Formula & Method & Remark & Static dielectric constant \\
\hline
Si–C–N–H glass (17 at.% Si, 15 at.% C, 18 at.% N and 50 at.% H, 2.217 g/cm3) & r²SCAN & a learned potential made the glass & 5.65 \\
Si$_{0.64}$Mg$_{0.36}$O$_{1.64}$ glass & r²SCAN & a learned potential made the glass & 5.93 \\
Si$_{0.8}$B$_{0.2}$O$_{x}$N$_{y}$ glass (N/(N+O) = 0.7) & r²SCAN & a learned potential made the glass & 7.15 \\
Ta$_{0.77}$Nb$_{0.23}$O$_{2.5}$ glass & r²SCAN & a learned potential made the glass & 20.4 \\